| Compound | Space group | Case | Functional | Remark | Result |
|---|---|---|---|---|---|
| BrC₂Y₃ | No. 164 | - | LDA | - | formation energy -0.94 eV per atom |
| CHfNNb | No. 123 | neutral niobium monovacancy (V_Nb), 32-site supercell, all Δμ = 0 relative to the elemental phases | PET-MAD-S 1.6 (machine-learned potential) | - | formation energy 3.40 eV |
| magnesium orthostannate | No. 55 | (010) surface, 4.9 Å thin film | PBE0@PBE | - | calculated smallest direct gap 5.661 eV |
| BiCaFZn | No. 129 | - | PBEsol+D3(BJ) | doubtful: it includes the strain energy of another functional's geometry | formation energy -1.62 eV per atom |
| ordered Cd₀.₅Hg₀.₅Te | No. 156 | (112̄0) surface, 9.2 Å thin film | LDA | - | electron affinity 4.30 eV |
| Co₂CuNi₂ | No. 71 | (001) surface, 6.2 Å thin film | PBEsol | - | net magnetic moment 1.00 μB per atom |
| HfZrO4 | Pmmn | (010) surface, 5.4 Å film | HSE06@PBE | - | electron affinity 1.52 eV |
| GeMoSi | No. 107 | (100) surface, 11.5 Å thin film | PBE | - | density of states within about 0.2 eV of the Fermi level 0.602 states/eV per atom |